First-principles data

Within r2SCAN+rVV10, the reaction TiCl4 → TiCl3* + Cl* (dissociative adsorption) on bare MgO(100) (1.41 nm² cell) (remark: the saddle covers only part of the step) is found to have a Bader charge of the reacting Mg atom at the transition state of 1.75 e, a Bader charge of the reacting O atom at the transition state of -1.50 e, a Bader charge of the reacting Ti atom at the transition state of 2.10 e and a Bader charge of the reacting Cl atom at the transition state of -0.63 e.